Task: estimate the r2SCAN meta-GGA result for In₂Mg₃Ca₃ (space group No. 189).
Answer: density of states at the Fermi level 0.50 per eV per atom

Q: What does r2SCAN+U give for GaCuNaF₆ (space group No. 15)?
A: The V/N is 12.4 A^3/atom.

Task: estimate the r2SCAN meta-GGA result for Pd₁₂TiY₃ (space group No. 123).
Answer: zz component of the Ti electric-field-gradient tensor in its principal axis system -0.64 ×10²¹ V/m², η_Q(Ti) 0.00, modulus of the titanium nuclear quadrupole coupling e²Qq/h 3.85 MHz and position of the highest-frequency peak in the titanium NQR spectrum 0.824 MHz

Task: estimate the r2SCAN meta-GGA result for WTiMgO₆ (space group No. 163).
Answer: effective mass of holes in the a–b plane 5.9 mₑ and effective mass of holes in the c direction 0.84 mₑ

Task: estimate the r2SCAN meta-GGA result for Ir₂SrGeAs (space group No. 107).
Answer: distance between the nearest iridium and arsenic atoms 2.45 Å, distance between the nearest iridium and germanium atoms 2.46 Å and distance between the nearest strontium and arsenic atoms 3.32 Å

Q: What does r2SCAN meta-GGA give for NbBa₅N₄F₂ (space group No. 38)?
A: The electron population outside the atomic regions per formula unit is 0.26.

Task: estimate the r2SCAN+U result for UTl₂LiCl₆ (space group No. 14).
Answer: average volume of lithium atoms by Bader partitioning 3.9 Å3, average volume of thallium atoms by Bader partitioning 32.1 Å3, average volume of uranium atoms by Bader partitioning 21.3 Å3 and average volume of chlorine atoms by Bader partitioning 32.4 Å3

Task: estimate the r2SCAN+rVV10 result for OsRb₂Cl₅F (space group No. 107).
Answer: average volume of rubidium atoms by Bader partitioning 26.8 Å3, average volume of osmium atoms by Bader partitioning 13.3 Å3, average volume of chlorine atoms by Bader partitioning 29.0 Å3 and average volume of fluorine atoms by Bader partitioning 18.1 Å3